First-principles data

At the r2SCAN+U level, Mo1 O2 Rb1 (R-3m) shows a density of 5.99 g/cm³ and an energy above competing phases of 79 meV/atom.

At the r2SCAN+rVV10 level, Cs1 I6 In2 Rb1 (Fm-3m) shows a density of 4.58 g/cm³, an energy above competing phases of 43 meV/atom, a cohesive energy of 2.60 eV/atom and a states at Fermi level of 0.22 per eV per atom.

At the r²SCAN level, CuPt-ordered In2SbAs (R3m) shows a density of 5.56 g/cm³, an energy above competing phases of 29 meV/atom, a cohesive energy of 2.84 eV/atom and a states at Fermi level of 0.01 per eV per atom.

According to GGA-PBE, orthorhombic sodium tantalum oxide (Pnma) has a density of 6.91 g/cm³, an energy above competing phases of -89 meV/atom and a cohesive energy of 6.36 eV/atom. In experiments on NaTaO3 (Pnma), the density is 7.119 g/cm³ (perovskite type, X-ray cell volume).

According to r2SCAN+rVV10, alpha-ruthenium tetraphosphide has a density of 4.85 g/cm³, an energy above competing phases of 16 meV/atom and a cohesive energy of 4.70 eV/atom. In the lab, it shows a density of 4.86 g/cm³ (r (CdP4 type), 298 K, X-ray density).

According to r2SCAN+D4, rhombohedral yttrium oxide chloride has a density of 4.00 g/cm³ and an energy above competing phases of -106 meV/atom.

At the r²SCAN level, Be3 Si1 V2 (R-3m) shows a density of 4.28 g/cm³, a cohesive energy of 4.69 eV/atom and a states at Fermi level of 0.10 per eV per atom.

At the r²SCAN level, B1 H1 Mo2 (I4/mcm) shows a density of 8.74 g/cm³, an energy above competing phases of 103 meV/atom, a cohesive energy of 5.11 eV/atom and a states at Fermi level of 0.41 per eV per atom.

According to r²SCAN, magnesium boronitride (P4/mmm) has a density of 2.80 g/cm³, an energy above competing phases of 65 meV/atom and a cohesive energy of 4.66 eV/atom. Measurements on Mg3BN3 (tetragonal, high-pressure phase) find a density of 2.75 g/cm³.

At the r2SCAN+U level, CrTaSiO6 (P42nm) shows a density of 6.74 g/cm³.

At the r²SCAN level, H4 K2 Pd1 (I4/mmm) shows a density of 2.42 g/cm³, an energy above competing phases of -34 meV/atom and a cohesive energy of 2.52 eV/atom.

At the PBE+D3 level, Si(NH3)H3I (P21/m) shows a density of 2.44 g/cm³.

According to r²SCAN, Ba1 Pb3 Pt5 (Cmcm) has a density of 13.74 g/cm³, an energy above competing phases of 136 meV/atom, a cohesive energy of 4.68 eV/atom and a states at Fermi level of 0.44 per eV per atom.

According to r2SCAN+U, Ba2 Cr2 Fe4 O11 (R3) has a density of 4.82 g/cm³ and an energy above competing phases of 0 meV/atom.

At the GGA-PBE level, K2 O6 Os1 Sr1 (P2₁/c) shows a density of 4.67 g/cm³, an energy above competing phases of -20 meV/atom and a cohesive energy of 4.75 eV/atom.

At the r²SCAN level, Ga1 La1 Sn1 (P3m1) shows a density of 6.68 g/cm³, an energy above competing phases of -24 meV/atom, a cohesive energy of 4.16 eV/atom and a states at Fermi level of 0.04 per eV per atom.

At the r2SCAN+rVV10 level, Cu1 K1 Sc1 Se3 (Cmcm) shows a density of 4.49 g/cm³, a cohesive energy of 4.19 eV/atom and a states at Fermi level of 0.624 per eV per atom.

According to r2SCAN+rVV10, half-Heusler MgPdSb (F-43m) has a density of 6.80 g/cm³, an energy above competing phases of -48 meV/atom, a cohesive energy of 3.67 eV/atom and a states at Fermi level of 0.40 per eV per atom.

According to r²SCAN, TlMn3CrO8 (R-3m) has a density of 4.73 g/cm³, an energy above competing phases of 16 meV/atom and a cohesive energy of 4.89 eV/atom.

According to r2SCAN+U, Cr1 O6 Ti2 (C2/m) has a density of 4.44 g/cm³.

According to r²SCAN, O4 Rh1 Sb1 (Cmmm) has a density of 7.18 g/cm³, an energy above competing phases of 34 meV/atom and a cohesive energy of 4.50 eV/atom.

According to r²SCAN, alpha-Sn2P2O7 (P21/c) has a density of 4.02 g/cm³, an energy above competing phases of 16 meV/atom and a cohesive energy of 5.06 eV/atom. In experiments on Sn2P2O7 (amorphous), the density is 4.009 g/cm³ (289.6 K, amorphous powder).

According to r²SCAN, Co1 Ga2 (P4/mmm) has a density of 7.52 g/cm³, an energy above competing phases of -16 meV/atom, a cohesive energy of 3.67 eV/atom and a states at Fermi level of 0.52 per eV per atom.

According to r2SCAN+rVV10, niobium tin carbide MAX phase has a density of 8.32 g/cm³, an energy above competing phases of -36 meV/atom, a cohesive energy of 6.70 eV/atom and a states at Fermi level of 0.40 per eV per atom. When Nb2SnC (P63/mmc) is measured, the density is 8.4 g/cm³ (theoretical density from lattice parameters).

According to GGA-PBEsol, CaRh2As2 (P3221) has a density of 6.83 g/cm³ and a states at Fermi level of 0.046 per eV per atom.

At the r2SCAN+U+rVV10 level, manganese dichloride (P4₂/mnm) shows a density of 3.11 g/cm³ and an energy above competing phases of 11 meV/atom. In experiments on MnCl2 (hexagonal, R-3m), the density is 2.98 g/cm³ (298 K).

At the r²SCAN level, Au1 In1 Y1 (P-62m) shows a density of 9.74 g/cm³, a cohesive energy of 4.18 eV/atom and a states at Fermi level of 0.34 per eV per atom.

According to r²SCAN, K1 Lu1 Se2 (R-3m) has a density of 5.53 g/cm³ and an energy above competing phases of -189 meV/atom.

According to r²SCAN, B6 Fe1 W2 (R-3m) has a density of 9.92 g/cm³, an energy above competing phases of 73 meV/atom, a cohesive energy of 6.66 eV/atom and a states at Fermi level of 0.28 per eV per atom.

At the r2SCAN+rVV10 level, Br1 Cl5 Pt3 (P1) shows a density of 6.69 g/cm³ and a cohesive energy of 3.45 eV/atom.

At the r²SCAN level, Fe2 K1 Li1 O4 (Ama2) shows a density of 3.00 g/cm³, an energy above competing phases of 21 meV/atom and a cohesive energy of 4.74 eV/atom.

According to PBE+U, Fe1 O5 P1 V1 (C2/c) has a density of 3.90 g/cm³.